r2SCAN on r2SCAN+rVV10 geometries predicts that 2H-WSe2:O (P63/mmc, [O] = 3.2×10²⁰ cm⁻³, 1% of Se sites) (bulk layered host at its undoped r2SCAN+rVV10 lattice constants, regularly spaced neutral dopants, without spin-orbit effects) (remark: the same calculation in HSE06 missed its lab check) has a theoretical E_g(doped) − E_g(undoped), taken between host-like band edges of -0.003 eV.
LAK on r2SCAN geometries predicts that Sb_Ti-doped TiO2 anatase (I41/amd) at 1.56% Ti-site occupancy (4.6×10^20 cm^-3) (periodic neutral impurities, r2SCAN lattice of the undoped host, spin-orbit coupling neglected) (remark: the same calculation in HSE06 missed its lab check) has a theoretical E_g(doped) − E_g(undoped), taken between host-like band edges of 0.055 eV.
TASK on r2SCAN geometries gives ZnO (P63mc) with La on 1.39% of the Zn sites (5.9×10²⁰ cm⁻³) (periodic array of neutral dopants, at the undoped r2SCAN lattice, no spin-orbit coupling) (remark: the same calculation in HSE06 missed its lab check) a theoretical E_g(doped) − E_g(undoped), taken between host-like band edges of 0.010 eV.
TASK on r2SCAN geometries predicts that ZnO (P63mc) with B on 1.39% of the Zn sites (5.9×10²⁰ cm⁻³) (periodic array of neutral dopants, at the undoped r2SCAN lattice, no spin-orbit coupling) (remark: the same calculation in HSE06 missed its lab check) has a theoretical E_g(doped) − E_g(undoped), taken between host-like band edges of -0.038 eV.
HSE06 on r2SCAN geometries predicts that cubic BN (F-43m) with S/(S+N) = 1.56% (1.3×10²¹ cm⁻³) (periodic neutral impurities, r2SCAN lattice of the undoped host, spin-orbit coupling neglected) (remark: this method missed its lab check) has a theoretical E_g(doped) − E_g(undoped), taken between host-like band edges of -0.199 eV.
LAK on r2SCAN geometries gives GaP (F-43m) with Se on 1.56% of the P sites (3.9×10²⁰ cm⁻³) (periodic array of neutral dopants, at the undoped r2SCAN lattice, no spin-orbit coupling) (remark: the same calculation in HSE06 missed its lab check) a theoretical E_g(doped) − E_g(undoped), taken between host-like band edges of -0.010 eV.
r2SCAN gives anatase-phase TiO2 (space group I41/amd) with 6.25% of the Ti atoms replaced by Si (1.8×10²¹ cm⁻³) (periodic neutral impurities, r2SCAN lattice of the undoped host, spin-orbit coupling neglected) (remark: the same calculation in HSE06 missed its lab check; other states lie between the host-like edges) a theoretical E_g(doped) − E_g(undoped), taken between host-like band edges of 0.007 eV.
TASK on r2SCAN geometries predicts that cubic ZnS (F-43m) with I/(I+S) = 1.56% (4.0×10²⁰ cm⁻³) (periodic neutral impurities, r2SCAN lattice of the undoped host, spin-orbit coupling neglected) (remark: the same calculation in HSE06 missed its lab check) has a theoretical E_g(doped) − E_g(undoped), taken between host-like band edges of -0.043 eV.
r2SCAN gives sulfur-doped In2O3 (Ia-3) containing 4.8×10²⁰ cm⁻³ of substitutional S_O (1.04% of that sublattice) (periodic neutral impurities, r2SCAN lattice of the undoped host, spin-orbit coupling neglected) (remark: the same calculation in HSE06 missed its lab check; other states lie between the host-like edges) a theoretical E_g(doped) − E_g(undoped), taken between host-like band edges of 0.051 eV.
r2SCAN on r2SCAN+rVV10 geometries gives Br_Se-substituted γ-InSe (R3m) at an Br fraction of 2% on the Se site, 3.4×10²⁰ cm⁻³ (bulk layered structure, periodic neutral dopants, site beside 3 In in the upper half of the layer (along z), host r2SCAN+rVV10 lattice, Wyckoff site symmetry 3m, SOC off) (remark: the same calculation in HSE06 missed its lab check; another form is close in energy, and other methods may prefer it) a theoretical E_g(doped) − E_g(undoped), taken between host-like band edges of -0.012 eV.
HSE06 on r2SCAN+rVV10 geometries gives P-3m1 HfS2 doped with 1.7×10^21 cm^-3 Cl on S sites (5.56% substitution) (bulk layered host at its undoped r2SCAN+rVV10 lattice constants, regularly spaced neutral dopants, without spin-orbit effects) (remark: this method missed its lab check) a theoretical E_g(doped) − E_g(undoped), taken between host-like band edges of 0.089 eV.
HSE06 on r2SCAN geometries predicts that hexagonal SiC (4H, P6₃mc) containing 7.6×10²⁰ Tl atoms/cm³ in place of 1.56% of the C atoms (uncharged dopants in a regular array, each on a hexagonal site next to 4 silicon atoms, r2SCAN lattice as before doping, 3m symmetry at the dopant, SOC ignored) (remark: not checked against measurements; another form is close in energy, and other methods may prefer it) has a theoretical E_g(doped) − E_g(undoped), taken between host-like band edges of 0.130 eV.
HSE06 on r2SCAN geometries predicts that the P-4m2 phase of Si3Ge in which thallium substitutes for 12.5% of the germanium atoms (1.5×10²¹ dopants per cm³) (ordered alloy supercell, periodic charge-neutral doping, pristine r2SCAN lattice constants, SOC not included) (remark: this method missed its lab check) has a theoretical E_g(doped) − E_g(undoped), taken between host-like band edges of -0.320 eV.
LAK on r2SCAN geometries gives hexagonal SiC (4H, P6₃mc) containing 7.6×10²⁰ Ti atoms/cm³ in place of 1.56% of the C atoms (r2SCAN cell dimensions of the dopant-free crystal, periodic neutral dopants, k site 4-fold coordinated by Si, local point group m, spin-orbit effects excluded) (remark: the same calculation in HSE06 missed its lab check; other states lie between the host-like edges) a theoretical E_g(doped) − E_g(undoped), taken between host-like band edges of 0.129 eV.
LAK on r2SCAN geometries predicts that magnesium-doped InAlP2 (P-4m2) containing 6.8×10²⁰ cm⁻³ of substitutional Mg_Al (6.25% of that sublattice) (ordered alloy supercell, periodic charge-neutral doping, pristine r2SCAN lattice constants, SOC not included) (remark: the same calculation in HSE06 missed its lab check) has a theoretical E_g(doped) − E_g(undoped), taken between host-like band edges of 0.004 eV.
r2SCAN gives diamond-structure Si (Fd-3m) in which Zn replaces 1.56% of the atoms (N_Zn = 7.7×10²⁰ cm⁻³) (periodic neutral impurities, r2SCAN lattice of the undoped host, spin-orbit coupling neglected) (remark: the same calculation in HSE06 missed its lab check) a theoretical E_g(doped) − E_g(undoped), taken between host-like band edges of -0.220 eV.